DFT results

With r2SCAN+rVV10, we obtain for a SrZrO3 (110) [Pm-3m]/MgTe2O5 (001) [Pbcn] stack an interfacial work of separation of 0.776 J/m2, a minimum atom–atom distance between film and substrate of 2.08 Å and an interface dipole potential of -0.0589 eV. With r2SCAN+rVV10, we obtain for Au(001) on Al2O3(01−12) (corundum structure) (remark: this method failed a lab check: a work of adhesion's change between two substrates) an interfacial work of separation of 0.880 J/m2, a work of adhesion Wad (at most 2γ_metal) of 0.879 J/m2 and a θc of 112 degrees. As measured, Au on Al2O3 has a work of adhesion of 0.265 J/m² (liquid metal, at metal's melting point).